Calculated properties

According to HSE06, the (110) surface of BaTiV2O8 in C2/m (14.1 Å film) has an IP of 5.83 eV.